Calculated properties

* Rb₅PBr₂ (P4/mmm, no. 123): PBE+D3(BJ) conduction-band effective mass 0.24 m₀
* CaTlBr₃ (Pm3̄m, no. 221), lattice fixed to that of CsCaBr₃: DFT (LDA) conduction-band effective mass 0.48 m₀
* PtRb₂C₂ (P3̄m1, no. 164), lattice fixed to that of K₂PtC₂: PW91 conduction-band effective mass 0.31 m₀
* SnHfO₄ (P2/c, no. 13), -3.6% isotropic strain within the (010) plane: DFT (PBE) conduction-band effective mass 0.46 m₀
* ordered Cd₀.₅Zn₀.₅Te (Cm, no. 8), +3% (001) biaxial strain, out-of-plane dimension fixed: optB88-vdW conduction-band effective mass 0.06 m₀
* zinc-blende BN: GFN1-xTB (tight binding) conduction-band effective mass 0.92 m₀
* Ga₆PAs₅ (P3m1, no. 156), lattice fixed to that of Al₆PAs₅: DFT (PBEsol) conduction-band effective mass 0.03 m₀
* TaBiSn₂O₆ (Pmm2, no. 25): r2SCAN+rVV10 conduction-band effective mass 0.62 m₀